{"formula": "Sb6SSe2Te6", "case": "sheet", "xc": "PBE+D3(BJ)", "remark": "doubtful", "E_vac − E_CBM [eV]": 4.16}
{"formula": "In₃NPAs", "sg": "#8", "case": "[001] axis strained uniaxially by +1.6%", "xc": "PBE", "strain energy [meV/atom]": 0.946, "uniaxial stress (tension positive) [GPa]": 0.856}